{"compound": "a free-standing (010) film of 6 cation layers cut from polar orthorhombic (Pca21) ZrO2", "system": "polar axis c, with 2 H2O taken up on each face per 27 Å² cell", "method": "HSE06 on r²SCAN+rVV10 geometries", "remark": "this method missed its lab check; sensitive to the arrangement of H; the k-mesh can miss a band edge", "average bulk-referenced IP of the two surfaces [eV]": 8.00}
{"compound": "a free-standing (110) film of 5 cation layers cut from polar orthorhombic (Pmn21) HfO2", "system": "indexed on a 3.4 × 5.1 × 3.8 Å cell, at +3% biaxial strain, bare", "method": "one-shot HSE06 on r²SCAN+rVV10 orbitals and geometries", "remark": "this method missed its lab check; the k-mesh can miss a band edge", "average bulk-referenced IP of the two surfaces [eV]": 8.01}
{"compound": "Pca2_1 Hf0.5Zr0.5O2 (001) slab in vacuum (6 cation layers)", "system": "P ∥ c, alt. Hf/Zr planes, F⁻ ads. on (+) face, H⁺ ads. on (−) face, 1 each per 26 Å²", "method": "r²SCAN+rVV10", "remark": "not checked against measurements; sensitive to the arrangement of H; the k-mesh can miss a band edge", "IP of the P+ surface [eV]": 6.35, "IP (P⁻ surface) [eV]": 6.36, "electron affinity (positive polarization face) [eV]": 2.68, "electron affinity of the negative polar surface [eV]": 2.69, "computed bandgap energy (counting any surface states) [eV]": 3.67}
{"compound": "a free-standing (101) film of 6 cation layers cut from rutile (P42/mnm) SnO2", "system": "with 1 NH3 taken up on each face per 27 Å² cell", "method": "one-shot HSE06 on r²SCAN+rVV10 orbitals and geometries", "remark": "this method missed its lab check; sensitive to the arrangement of H; the k-mesh can miss a band edge", "average bulk-referenced IP of the two surfaces [eV]": 6.19}
{"compound": "a free-standing (10-10) film of 6 cation layers cut from wurtzite (P63mc) ZnO", "system": "2×1 cell, with 5 H2O taken up on each face per 34 Å² cell", "method": "one-shot HSE06 on r²SCAN+rVV10 orbitals and geometries", "remark": "this method missed its lab check; some molecules are loosely bound and turn easily; sensitive to the arrangement of H; the k-mesh can miss a band edge", "average bulk-referenced IP of the two surfaces [eV]": 7.38}
{"compound": "free-standing (100) film of 3 cation layers cut from body-centred tetragonal (P42/mnm) AlN", "system": "hkl relative to a 5.3 Å × 5.3 Å × 3.1 Å cell, unpassivated", "method": "one-shot HSE06 on r²SCAN+rVV10 orbitals and geometries", "remark": "not checked against measurements; the k-mesh can miss a band edge", "average ionization potential of the two surfaces [eV]": 6.33, "E_vac − E_CBM averaged over both faces [eV]": 2.01, "computed bandgap energy (counting any surface states) [eV]": 4.32}
{"compound": "a free-standing (100) film of 6 cation layers cut from polar orthorhombic (Pca21) Hf0.5Zr0.5O2", "system": "polar axis c, Hf and Zr in alternate planes, 1×2 cell, bare, doped with 2 La for Hf and 1 O vacancy per 51 Å² cell, dopants in the middle layers", "method": "r²SCAN+rVV10", "remark": "not checked against measurements; the doped film is only metastable; the k-mesh can miss a band edge", "ionisation energy (face with the higher vacuum level before doping) [eV]": 7.10, "ionisation energy (face with the lower vacuum level before doping) [eV]": 7.65, "electron affinity (face with the higher vacuum level before doping) [eV]": 3.53, "electron affinity (face with the lower vacuum level before doping) [eV]": 4.07, "computed bandgap energy (counting any surface states) [eV]": 3.57}
{"compound": "freestanding (101)-oriented rutile TiO2 (P42/mnm) film 2 cation layers thick", "system": "clean surface", "method": "one-shot HSE06 on r²SCAN+rVV10 orbitals and geometries", "remark": "this method missed its lab check; the k-mesh can miss a band edge", "average bulk-referenced IP of the two surfaces [eV]": 7.23}